First-principles data

Q: What does r2SCAN+rVV10 give for the (10-1) surface of CsAs2Te4 (P1) (remark: perhaps lowered by a distortion)?
A: The γ_surf is 0.3 J/m².

Task: estimate the r2SCAN result for In7Te10 (11-20) (R32).
Answer: γ_surf 0.2 J/m²

Q: What does r2SCAN give for SrGa3Ge (100) (I4mm)?
A: The γ_surf is 0.6 J/m².

Q: What does r2SCAN+rVV10 give for Tb3As2S (131) (C2/m)?
A: The γ_surf is 0.9 J/m².

Task: estimate the r2SCAN result for the (11-1) surface of Hf3ZrN2 (Pm).
Answer: γ_surf 2.2 J/m²

Task: estimate the r2SCAN+rVV10 result for K3SiF7 (100) (P4/mbm).
Answer: γ_surf 0.3 J/m²

Q: What does r2SCAN give for TiWZn (001) (P4/nmm)?
A: The γ_surf is 1.2 J/m².

Q: What does r2SCAN give for the (010) surface of Li2CdCl4 (Imma)?
A: The γ_surf is 0.3 J/m².